Crystal, System, Theory, Mean length of the stretching bonds [Å], Cartesian force constant between the bond's two atoms (along the bond) [eV/Å²], Share of the named motion in the band [%]
α-cristobalite SiO2(101) with 4.9 single silanols per nm², "band of the Si-O stretch of OH bonded to Si (mixed with the bend of OH bonded to Si; motion of the slab's own bonds; 5 modes per cell) at the reacting site before the step Zn-O-H* + HfCl4 → Zn-O-HfCl3* + HCl (earlier: ZnMe2 binds at O-H and loses Me as CH4, then H2O replaces the grafted group's Me with OH, releasing CH4), 1.6 nm² cell", r2SCAN+rVV10, 1.624, 27.1, 63